Simulation summary

Within r²SCAN+rVV10, HfO<sub>2</sub>:Zr in the polar orthorhombic phase at 75% cation substitution, the dopants filling adjacent (010) cation planes in turn (stress-free, Zr24Hf8O64 cell) is found to have a cell parameter a of 5.260 Å, a b lattice parameter of 5.051 Å and a c-axis lattice parameter of 5.073 Å.
Within r²SCAN, hexagonal TaB<sub>2</sub> is found to have a unit-cell edge length a of 3.090 Å and a c-axis lattice parameter of 3.304 Å. Experimentally, it has a = 3.09, c = 3.24 Å (C32).